## AlSCl (No. 160), +0.8% uniaxial strain along [11-20]
DD-r²SCANH results
onset of strong absorption (10 per μm): 7.470 eV
reflectance at 589 nm: 9.018 %
refractive index at 589 nm: 1.858
extinction coefficient at 589 nm: 0.000
refractive index at 193 nm: 2.267
extinction coefficient at 193 nm: 0.004

## corundum-type indium sulfide, +5.4% shear strain between [11-20] and [1-100]
LDA results
remark: doubtful: the gap is so narrow that the bands may be inverted
electron effective mass: 0.07 m_e

## GaAl4Sb2As3 (I-4m2)
HSE06 results
computed smallest direct gap: 1.408 eV
shear modulus (Hill average): 39.67 GPa
Young's modulus (Hill average): 99.12 GPa
elastic constant C11: 126.4 GPa
elastic constant C12: 24.41 GPa
elastic constant C13: 47.66 GPa

## Sc$_5$Sb$_4$S (No. 71), -2.4% uniaxial strain along [010], other dimensions held
PET-MAD-S 1.6 (machine-learned potential) results
energy relative to the unstrained cell: 7.465 meV/atom
uniaxial stress, positive in tension: -4.332 GPa

## Sr2AgBi (Fm-3m)
rSCAN results
remark: doubtful: it includes the strain energy of another functional's geometry
energy relative to the P4/mmm (form 1) structure: -122.1 meV/atom

## TiFe$_2$B$_4$ (No. 71)
r2SCAN results
spin polarisation near the Fermi level: -51.76 %
largest spin moment on one atom: 1.881 μB

## Mn2IrO4 (P2/m)
HSE06 results
computed band gap: 1.76 eV

## KV$_2$S$_2$O (No. 123), +0.8% biaxial strain in the (001) plane
r2SCAN results
volume: 18.3 Å³/atom